Q: What does hybrid DFT (HSE06) give for N_i in HfZrO4 (Pc) (spin state with total moment 0 μB for defect charge +5 and 1 μB for defect charge +4, metastable form of the defect at charge +5) (remark: one charge is never the lowest (negative U); an unsure charge correction; a lower structure may be missing; the host itself traps this carrier about as well)?
A: The charge-state transition level (+4/+5) referenced to the VBM is 0.29 eV and the charge-state transition level (+4/+5) under the CBM is 5.33 eV.

Task: estimate the DD-r2SCAN result for B on Mg's site in MgO (Fm-3m) (net spin 1 μB at charge 0 and 0 μB at charge -1).
Answer: acceptor ionization energy (−1/0) 7.47 eV and charge-state transition level (−1/0) under the CBM 1.15 eV

Q: What does G₀W₀@r2SCAN + r2SCAN+rVV10 relaxation energies give for Li_Mo in alpha-MoTe2 (remark: not converged with the cell's size; a charge may not be stable; not checked against measurements)?
A: The charge-state transition level (0/+1) referenced to the VBM is -0.08 eV.

Q: What does r2SCAN with HSE06 band edges give for N_O in cubic La2O3 (remark: r2SCAN misplaces the host's 4f levels; a charge may not be stable; an unsure finite-size correction; the carriers may be the host's own; the host's gap may be too narrow; this method missed its lab check)?
A: The charge-state transition level (+4/+5) referenced to the VBM is 0.29 eV and the charge-state transition level (+4/+5) under the CBM is 4.64 eV.

Q: What does HSE06 on r2SCAN geometries give for interstitial Co in amorphous SnO2 (ensemble mean over amorphous models, lowest-energy site in each) (remark: not checked against measurements; a learned potential made the glass)?
A: The charge-state transition level (+2/+3) referenced to the VBM is 0.92 eV.

Q: What does r2SCAN with HSE06 band edges give for a bismuth substitutional on aluminum in ordered AlSb<sub>0.125</sub>As<sub>0.875</sub> (F-43m) (ordered-alloy host, Wyckoff position 16e, coordinated by 4 As atoms (mean bond length 2.48 Å)) (remark: spin-orbit coupling matters here, and is left out; a charge may not be stable)?
A: The charge-state transition level (+1/+2) referenced to the VBM is 0.14 eV and the charge-state transition level (+1/+2) under the CBM is 1.51 eV.

Q: What does HISS give for the H_i–Ca_Hf center in monoclinic HfO2 (P21/c) (spin state with total moment 1 μB for defect charge -2 and 0 μB for defect charge -3, metastable form of the defect at charge -2) (remark: one charge is never the lowest (negative U); the pair isn't bound at some charges; this method missed its lab check)?
A: The charge-state transition level (−3/−2) referenced to the VBM is 3.62 eV and the charge-state transition level (−3/−2) under the CBM is 2.95 eV.

Task: estimate the r2SCAN with HSE06 band edges + a hydrogenic model with r2SCAN's band mass result for Si_Bi in ferroelectric SrBi2Ta2O9 (remark: the host's gap is unsure; this method missed its lab check).
Answer: charge-state transition level (0/+1) referenced to the VBM 3.77 eV and donor ionization energy (0/+1) 0.00 eV

Task: estimate the hybrid DFT (HSE06) result for C on N's site next to N on O's site in Si2N2O (Cmc21) (in its lowest form at each charge) (remark: not checked against measurements).
Answer: charge-state transition level (0/+1) referenced to the VBM 0.83 eV, pressure dependence of the (+1/0) level above EV, d(ET − EV)/dP 18 meV/GPa and ∂(E_CBM − ε(+1/0))/∂P 40 meV/GPa

Task: estimate the HISS result for the O_i–Te_Si center in diamond cubic Si (Fd-3m) (total spin moment of 0 μB in the +2 charge state and 1 μB in the +1 charge state) (remark: this method missed its lab check).
Answer: charge-state transition level (+1/+2) referenced to the VBM 1.05 eV and charge-state transition level (+1/+2) under the CBM 0.37 eV

Q: What does G₀W₀@r2SCAN + r2SCAN relaxation energies give for Ru_Mg in cubic MgZn7Se8 (F-43m) (alloy with ordered site occupancies) (remark: less sure for a partly filled d or f shell; the host's gap may be too narrow; not converged with the cell's size; not checked against measurements)?
A: The charge-state transition level (+1/+2) referenced to the VBM is 0.88 eV.

Task: estimate the hybrid DFT (HSE06) result for O_i in triclinic Ge4Se3S (P-1) (alloy with ordered site occupancies) (remark: a lower state may be missing; this method missed its lab check).
Answer: charge-state transition level (−2/0) referenced to the VBM 1.05 eV and charge-state transition level (−2/0) under the CBM 0.41 eV

Task: estimate the DD-r2SCAN result for the S_N–Hf_Al center in wurtzite AlN (lowest formation energy configuration for each q) (remark: the pair may not be bound; not checked against measurements).
Answer: charge-state transition level (+1/+2) referenced to the VBM 4.33 eV, pressure dependence of the (+2/+1) level above EV, d(ET − EV)/dP 1 meV/GPa and ∂(E_CBM − ε(+2/+1))/∂P 43 meV/GPa

Task: estimate the hybrid DFT (HSE06) result for Tc on Sn's site in rutile SnO2 (P42/mnm) (net spin 2 μB at charge +1 and 3 μB at charge 0).
Answer: charge-state transition level (0/+1) referenced to the VBM 1.51 eV and donor ionization energy (0/+1) 1.35 eV

Task: estimate the r2SCAN with HSE06 band edges + a hydrogenic model with r2SCAN's band mass result for La_Mg in orthorhombic MgZnO2 (Pmc21) (alloy with ordered site occupancies) (remark: less sure for a partly filled d or f shell; the host's gap may be too narrow; this method missed its lab check).
Answer: charge-state transition level (0/+1) referenced to the VBM 3.78 eV and donor ionization energy (0/+1) 0.08 eV

Task: estimate the r2SCAN with HSE06 band edges result for Ce_Al in monoclinic Al7BN8 (Cm) (ordered compound, not a random alloy, Wyckoff site 4b, 4 × N at d_avg = 1.90 Å) (remark: less sure for a partly filled d or f shell; the host's gap may be too narrow; not checked against measurements).
Answer: charge-state transition level (+1/+2) referenced to the VBM 0.58 eV, charge-state transition level (+1/+2) under the CBM 4.50 eV, charge-state transition level (0/+1) referenced to the VBM 3.05 eV, donor ionization energy (0/+1) 2.03 eV, acceptor ionization energy (−1/0) 4.48 eV and charge-state transition level (−1/0) under the CBM 0.61 eV